Formula  Space group  System  Method  Remark  Result
ZnInGaO4  R3m, no. 160  Ca_Zn center, modeled as ordered, uncharged defect  PBEsol  its small supercell probably lowers the symmetry  on-site spring constant k_min of calcium in the most compliant direction 11.4 eV/Å²; on-site IFC of Ca (intermediate axis) 11.4 eV/Å²; on-site spring constant k_max of calcium in the direction of greatest stiffness 14.6 eV/Å²
amorphous phase of In-Ga-Zn-O with 3:2:1 cation stoichiometry  -  Ga atom (bonded to 4 O; 3.93 Å from the defect) (the lower in coupling of 2 such) at an O vacancy holding one H (charge +1; as H on metal; the missing O was bonded to 3 In and 1 Ga; nearest metals Ga at 2.1 Å, In at 2.2 Å, In at 2.3 Å, In at 2.6 Å and Zn at 3.6 Å)  HSE06 on r2SCAN geometries  such values missed their lab check; a learned potential made the glass  quadrupole interaction constant C_Q of the ⁷¹Ga nucleus 25.1 MHz
N at the Σ9 (111)/(-1-15)[1-10] asymmetric tilt grain boundary in fcc Cu  -  one solute atom per 1.00 nm²  r2SCAN  this method missed its lab check  energy change on moving the solute from an interstitial site in bulk Cu to the most stable segregation site -0.51 eV
polar orthorhombic (Pca21) ZrO2 with Ti on 9.38% of the cation sites  -  stress-free, one quasi-random Zr29Ti3O64 cell  HSE06  -  average clamped static dielectric constant 28.2; static dielectric constant along the long a axis at fixed strain 22.0; strain-clamped static dielectric constant ε_bb 30.7; ε_c at fixed strain (static, polar axis) 32.0